DFT results

Task: estimate the HSE06 on r²SCAN geometries result for the 24 In atoms in amorphous ternary oxide containing indium and gallium in a mole ratio of 1 to 2 (no defects, quench #6) (remark: such values missed their lab check, which had only other elements; a learned potential made the glass).
Answer: mean absolute ¹¹⁵In NQCC (C_Q) over all In nuclei 222 MHz, mean indium-115 quadrupolar coupling magnitude C_Q for the 9 atoms with 5 oxygen nearest neighbours 269 MHz and mean indium-115 quadrupolar coupling magnitude C_Q for the 14 atoms with 6 oxygen nearest neighbours 202 MHz

Task: estimate the HSE06 on r²SCAN geometries result for the 48 In atoms in amorphous In-Zn oxide (In:Zn = 2:1) (defect-free, quenched sample 5) (remark: such values missed their lab check, which had only other elements; a learned potential made the glass).
Answer: mean absolute ¹¹⁵In NQCC (C_Q) over all In nuclei 198 MHz, mean indium-115 quadrupolar coupling magnitude C_Q for the 21 atoms with 5 oxygen nearest neighbours 214 MHz and mean indium-115 quadrupolar coupling magnitude C_Q for the 26 atoms with 6 oxygen nearest neighbours 176 MHz